| crystal | symmetry | system | functional | remark | result |
|---|---|---|---|---|---|
| HZO (HfZrO4) | #7 | titanium-lanthanum pair (Ti_Hf–La_Zr), polar orthorhombic phase, Hf and Zr in alternate (001) planes, charge 0, spin 1/2, about C1 symmetry, nucleus: O with 2 Zr at 2.05 to 2.18 Å and 1 Hf at 2.11 Å, 2.62 Å from the atom with the most spin | PBEsol on HSE06 geometries | a lower, rearranged state exists | isotropic ¹⁷O hyperfine coupling a -4.60 MHz; axial ¹⁷O hyperfine coupling b (A∥ = a + 2b) -10.7 MHz; net spin on the atom (in its Voronoi cell) 0.068 electrons |
| a-ZrO2/a-SiO2 interface with a nearby oxygen vacancy | - | a-ZrO2 side, 0.6 Å from interface 2, local coordination 1 Si + 2 Zr | HSE06 | one site in one model; the glass itself may hold the carrier; includes a wider rearrangement of the stack; not converged with the cell's size; this method missed its lab check | transition level above valence band of amorphous ZrO2 (0/-1) 4.75 eV; transition level below conduction band of amorphous ZrO2 (0/-1) 0.31 eV; transition level above valence band of amorphous SiO2 (0/-1) 5.22 eV; transition level below conduction band of amorphous SiO2 (0/-1) 2.25 eV; transition level above valence band of amorphous ZrO2 (-1/-2) 4.95 eV; transition level below conduction band of amorphous ZrO2 (-1/-2) 0.12 eV |
| cubic germanium (Ge) | #227 | Pd substituting for Ge at the 30° Shockley partial, Burgers vector 1/6⟨112⟩, line along ⟨110⟩, glide plane (111), core structure: glide set, with its core atoms paired along the line, one defect per 16.1 Å of line | HSE06 on r2SCAN geometries | the same calculation in r2SCAN missed its lab check in Si; an electronic state is unsure | binding energy to the dislocation (positive if they attract, Fermi level at mid-gap, charge -1 at the core and 0 in the bulk) 1.22 eV; binding energy to the dislocation (positive if they attract, charge 0) 1.15 eV; binding energy to the dislocation (positive if they attract, charge -1) 1.27 eV |
| cubic yttrium oxide | - | vacancy-fluorine pair (Va_Y–F_O), charge -1, spin 1/2, on the Y site with 6 O at a mean 2.28 Å, about C1 symmetry, nucleus: Y with 6 O at 2.21 to 2.37 Å, 2.28 Å from the atom with the most spin | HSE06 | this charge is never the stable one; the isotropic part lacks core polarization | principal ⁸⁹Y hyperfine value (smallest in size) 7.27 MHz; principal ⁸⁹Y hyperfine value (middle in size) 7.62 MHz; principal ⁸⁹Y hyperfine value (largest in size) 7.91 MHz |
| amorphous In-Ga oxide (In:Ga = 2:1) | - | Ga atom (bonded to 5 O at 1.87 to 2.14 Å), defect-free, quenched sample 8 | r2SCAN with semicore states | such values missed their lab check; a learned potential made the glass | quadrupole coupling C_Q of ⁷¹Ga 16.7 MHz |
| I loss from adsorbed AlI3 to give AlI2* and I* on the Al/Ir termination of IrAl(110) in the presence of preadsorbed Ir (15.6 atoms nm⁻²) | - | surface cell area 1.02 nm² | harmonic transition-state theory on rev-vdW-DF2 | this method missed its lab check on clean surfaces' barriers; may be too fast, as any rise to the separated fragments isn't counted | log10 of the reaction probability per collision from the gas (300 °C) 0.0 |
| hexagonal lanthanum oxide | #164 | silicon-nitrogen pair (Si_La–N_O), charge -1, spin 1/2, on the O site with 4 La at a mean 2.39 Å, about C1 symmetry, nucleus: La with 7 O at 2.32 to 2.74 Å, 6.71 Å from the atom with the most spin | HSE06 | this charge is never the stable one; the cell is far too small for this state; the isotropic part lacks core polarization | isotropic ¹³⁹La hyperfine coupling a 23.4 MHz; axial ¹³⁹La hyperfine coupling b (A∥ = a + 2b) -0.39 MHz |
| Ge(OH)-OGeOH + H2O in water, first intermediate of Ge-O bond hydrolysis (cluster model of GeO) | - | 3 further explicit waters, in pure water, associative path; at this point: adduct | B3LYP-D4/C-PCM | - | Ge-O distance (bond to the leaving group) 1.884 Å |
| a CuInP2S6-type monolayer of CuInP2Se6 | - | at +4% biaxial strain, in a form with the mobile ion in the middle plane, moved towards the phosphorus, on the polar form's lattice | r2SCAN+rVV10 | not checked against measurements | energy relative to the polar form 166.55 meV per 10-atom cell |
| aqueous cleavage of the B-O bond of [BF3-OSiH3]⁻ (a cluster model of borosilicate glass) by acid hydrolysis with H3O⁺ | - | 3 extra explicit H2O, [etchant] = 1 M, direct route, no adduct | LC-ωPBE-D3(BJ)/SMD//B3LYP-D4 | this method missed its lab check; the change with temperature is unreliable | log10 of the Eyring rate per bond in s⁻¹ (80 °C, 1 mol/L of etchant) -5.7; log10 of the Eyring rate per bond in s⁻¹ (160 °C, 1 mol/L of etchant) -3.6 |
| (Y, V) co-doped monoclinic HfO2 (P21/c) with 6.25% Y and 6.25% V on the cation sites | - | fully relaxed Hf28Y2V2O64 supercell, one special quasi-random structure | r2SCAN+rVV10 | not checked against measurements | energy relative to the polar Pca21 phase -35.7 meV per formula unit |
| zinc-blende ZnTe | - | cobalt substituting for zinc, total spin moment of 3 μB in the 0 charge state and 2 μB in the -1 charge state | DD-r2SCAN | such barriers missed their lab check, and real ones can be far lower | Marcus capture barrier (electron capture at charge 0) 0.76 eV |
| one adsorbed Nb atom on an Ag(100) substrate | - | - | r2SCAN+rVV10 | - | distance to the nearest Ag atom (at its lowest site) 2.79 Å; height above the clean surface's outermost atom (at its lowest site) 1.83 Å; Bader charge (at its lowest site) 0.61 e; magnitude of its Hirshfeld spin moment (at its lowest site) 3.30 μB |
| monoclinic hafnium oxide | #14 | vacancy-tungsten pair (Va_O–W_Hf), O site in a shell of 3 Hf, mean radius 2.08 Å, charge states -2 and -3 with net moments of 2 μB and 1 μB respectively | HISS | the spin is unsure | mass-weighted displacement ΔQ between the charge states (-2/-3) 2.43 amu^½ Å; largest displacement of an atom between the charge states (-2/-3) 0.09 Å |
| NH2NH on Cp-precovered Rh(111) (1.9 Cp/nm²) | - | surface cell area 1.57 nm² | r2SCAN+rVV10//rev-vdW-DF2 | the same calculation in rev-vdW-DF2 missed its lab check on clean surfaces; the slab's lower magnetic state isn't used | formation energy (against NH3(g) and H2(g)) 0.77 eV |
| AlN(10-10) surface with every top-layer Al capped by one NH2 and every top-layer N capped by one H | - | reaction N-AlMe(OiPr)* + N2H4 → N-Al(OiPr)(NHNH2)* + CH4 (co-reactant's ligand exchange; following N-H* + AlMe2(OiPr) → N-AlMe(OiPr)* + CH4; the grafted Al is bonded to one N and one NH2 of the surface), 0.93 nm² surface cell | transition-state theory on RPBE//r2SCAN+rVV10 | r2SCAN+rVV10 missed its lab check on barriers; a higher saddle may lie on the way; a lower path may exist | log10 of the rate of crossing the barrier in s⁻¹ (from the gas at 1 Torr, per free site, 100 °C) -20.6; log10 of the rate of crossing the barrier in s⁻¹ (from the gas at 1 Torr, per free site, 200 °C) -15.8; log10 of the rate of crossing the barrier in s⁻¹ (from the gas at 1 Torr, per free site, 300 °C) -12.6; log10 of the rate of crossing the barrier in s⁻¹ (from the gas at 1 Torr, per free site, 400 °C) -10.4 |